Simulation summary

According to r2SCAN meta-GGA, monoclinic La$_2$NiGeN [No. 11] has a ρλ figure of merit along the worst transport axis of 106 ×10⁻¹⁶ Ω m².
According to r2SCAN meta-GGA, monoclinic Ca$_2$RuGe$_2$ [No. 12] has a DOS at E$_F$ of 0.54 per eV per atom.
At the r²SCAN+U level, triclinic Sr$_{16}$Mn$_8$O$_{29}$ [No. 1] shows a m$_h$* at 20° from [110] of 13 m_0 and a m$_h$* (20° from c) of 16 m_0.
According to r²SCAN+U, triclinic Li$_2$Mn$_2$OF$_6$ [No. 2] has an energy above the hull (EAH) of 23 meV atom⁻¹ and a D$_{calc}$ of 3.58 g/cm³.
At the r²SCAN+U level, orthorhombic Bi$_3$FeO$_6$ [No. 36] shows a principal EFG component V$_{zz}$ at the Fe site of -8.52 ×10²¹ V/m² and an iron electric field gradient (EFG) asymmetry parameter of 0.62.
According to r²SCAN+U, monoclinic Na$_2$YMoF$_8$ [No. 10] has a computed E$_{gap}$ of 4.12 eV.
At the r²SCAN+U+rVV10 level, monoclinic Co(NH$_3$)$_2$Cl$_2$ [No. 12] shows a magnetization M of 0.00 μ_B/atom.
At the r2SCAN meta-GGA level, Ba2LuRhO6 [Fm-3m] shows a magnetization M of 0.20 μ_B/atom.
According to r2SCAN meta-GGA, tetragonal MgNi$_3$Zn$_4$ [No. 123] has a G-modulus of 47.0 GPa, a modulus of elasticity in tension of 125 GPa, a ν of 0.33, a D$_{calc}$ of 7.58 g/cm³, a bulk modulus under hydrostatic loading of 125 GPa and a universal anisotropy of 3.1.
According to r²SCAN with spin–orbit coupling, tetragonal WFe$_2$Ni [No. 119] has an anisotropy constant K of 3.98 MJ/m³, an E$_{MAE}$ of 0.60 meV per magnetic atom, an anisotropy field of 13 T, a dimensionless magnetic hardness (κ) of 2.80, an upper limit of the energy product of 127 kJ/m³ and a spin magnetisation of 0.80 T.
According to r2SCAN meta-GGA, tetragonal LaYCu$_4$Sn$_4$ [No. 99] has an absorptive part ε$_2$ of the interband dielectric function averaged from 800 to 2500 nm of 27.
At the r²SCAN+rVV10 shifted to the HSE06 gap level, monoclinic C$_2$H$_{12}$CuN$_8$O$_8$ [No. 15] shows a static index of refraction (electronic only) of 1.79, a high-frequency relative permittivity of 3.20, a refractive index at 589 nm of 1.86, a long-wavelength refractive-index anisotropy of 0.148, a birefringence Δn at 589 nm of 0.164 and a V$_d$ of 13.
At the r²SCAN+U level, ULi2F6 [P-31m] shows an electron DOS effective mass of 31 m_0, an effective density of states in the conduction band at 300 K of 4.4e+21 per cm³, a separation between the lowest conduction band and the next one of the same spin of 0.00 eV, an energy of the opposite-spin conduction band minimum above the CBM of 0.68 eV, a DOS effective mass m*$_{DOS}$ (holes) of 25 m_0 and an effective valence band density of states (300 K) of 3.1e+21 per cm³.
At the r2SCAN meta-GGA level, monoclinic Ca$_2$AuSn$_2$ [No. 12] shows a real part of the relative permittivity at 633 nm of 7.1 and an imaginary dielectric function ε$_2$(633 nm) of 22.
According to r2SCAN meta-GGA, monoclinic La$_4$IrPd$_2$ [No. 12] has an unscreened Drude plasma energy of 3.03 eV, a minimum unscreened plasma energy over polarizations of 2.57 eV, a ħω of the lowest plasmon of 10.98 eV, a localized surface plasmon resonance quality factor −ε$_1$/ε$_2$ at 633 nm of 0.01, a solar absorptance α$_s$ (opaque) of 46 % and a visible light transmittance of a 10 nm film of 32 %.
According to r²SCAN shifted to the HSE06 gap, monoclinic gadolinium tungstate has a direct absorption edge (α = 1 μm⁻¹) of 5.47 eV, a computed onset energy in excess of the band gap E$_g$ of 0.24 eV, a direct absorption edge (α = 10 μm⁻¹) of 5.62 eV, a direct contribution to the absorption coefficient at 589 nm of 0.00 per μm and an ideal solar cell efficiency for a 0.5 μm thick absorber with direct absorption only of 0.0 %.
At the r2SCAN meta-GGA level, orthorhombic La$_4$N$_2$S$_3$ [No. 58] shows an electron effective mass m$_e$* along the a direction of 0.65 m_0, a b-axis electron effective mass of 1.1 m_0 and an electron effective mass along c of 1.9 m_0.
According to r2SCAN meta-GGA, tetragonal Ca$_2$AgIn$_8$ [No. 123] has a calcium 3d density of states at the Fermi energy per eV per calcium atom of 0.43, a silver 4d density of states at the Fermi energy per eV per silver atom of 0.085, an indium 5s density of states at the Fermi energy per eV per indium atom of 0.12 and an indium 5p density of states at the Fermi energy per eV per indium atom of 0.38.
According to r2SCAN meta-GGA, Mg2RhPd [P4/mmm] has a reflectance at 450 nm of 54 %, a reflectance at 550 nm of 63 %, a reflectance at 633 nm of 66 % and a reflectance at 650 nm of 66 %.
At the r2SCAN meta-GGA level, Ba2Pd4InGe3 [P-4m2] (remark: metallic, and in good metals electrons carry most of the heat) shows a ratio of bulk modulus to shear modulus of 3.64, a longitudinal speed of sound of 3.72 km s⁻¹, a shear-wave speed c$_s$ of 1.67 km s⁻¹, a Debye velocity of 1.88 km s⁻¹, a Debye temperature θ$_D$ of 200 K and a glass limit of κ$_{lat}$ of 0.50 W/m·K.
According to r2SCAN meta-GGA, rhombohedral V$_2$PdC [No. 166] has an unscreened Drude plasma energy of 5.22 eV, a minimum unscreened plasma energy over polarizations of 3.38 eV, a ħω of the lowest plasmon of 11.67 eV, a localized surface plasmon resonance quality factor −ε$_1$/ε$_2$ at 633 nm of 0.27, a solar absorptance α$_s$ (opaque) of 37 % and a visible light transmittance of a 10 nm film of 24 %.
At the r2SCAN meta-GGA level, rhombohedral Ca$_3$Pd$_7$Au$_2$ [No. 166] shows a spectral width of the hyperbolic regime of 0.00 eV and an absorptive part ε$_2$ of the interband dielectric function averaged from 800 to 2500 nm of 37.
According to r²SCAN+rVV10, triclinic C$_4$H$_{10}$CaN$_8$O$_6$ [No. 2] has a mean Bader atomic volume of calcium of 12.0 Å^3, a mean Bader atomic volume of carbon of 6.3 Å^3, a mean Bader atomic volume of oxygen of 16.4 Å^3, a mean Bader atomic volume of nitrogen of 12.5 Å^3 and a mean Bader atomic volume of hydrogen of 2.5 Å^3.
At the r2SCAN meta-GGA level, Bi2ScO4Cl [P4/mmm] shows a r2SCAN gap without SOC of 2.12 eV.